Simulation summary

DFT (LDA) gives a (110)-oriented Zr3GeO surface (Cmcm, No. 63) (13.4 Å film) (remark: doubtful: it includes the strain energy of another functional's geometry) a surface energy γ of 2.1 J/m^2.

DFT (PBEsol) gives a (110)-oriented TaWGe2Si2 surface (P4/mmm, No. 123) (9.3 Å film) a computed bandgap of 0.0 eV.

OFR2 predicts that a (10-10)-oriented Nb2V3Fe surface (P63/mmc, No. 194) (12.9 Å film) has a DOS within ~0.2 eV of EF of 1.274 states/eV per atom.

DFT (PBEsol) predicts that ScZr2Fe (P4mm) has a DOS within ~0.4 eV of EF of 1.043 states/eV per atom.